First-principles data

crystal & symmetry & system & method & average volume per atom [Å3/atom] \\
\hline
Hf2 Mg1 O6 Zn1 & No. 146 & - & PBE & 11.8 \\
Al1 Fe1 N2 O8 & No. 5 & - & PBE & 11.3 \\
MnZn2Te3 & Cm & +0.8% uniaxial strain along [100] & PBE & 30.1 \\
S2 Se1 Ti3 & No. 187 & +0.5% [0001] uniaxial strain & PBE & 15.7 \\
Al1 As3 In2 & No. 156 & - & PBE+D3 & 26.8 \\
Hf2ZrNbO8 & Pmm2 & -1.5% biaxial strain in the (001) plane & PBE & 10.9 \\
Ge1 Se4 Sn1 & No. 113 & - & PBE & 27.2 \\
HfGe4SiN8 & R3m & +1.6% biaxial strain in the (10-10) plane & PBE+rVV10L & 10.8 \\
Ge1 O4 Ti1 & No. 149 & (0001) biaxial strain, ε = -0.5% & r2SCAN & 20.9 \\
Be1 Cd1 P4 Si2 & No. 82 & - & PBEsol & 18.7 \\
SnGe2Se3 & Cm & - & PBE & 25.4 \\
Al2 Ge2 K1 O8 Rb1 & No. 143 & (0001) biaxial strain, ε = +1% & PBEsol & 16.1 \\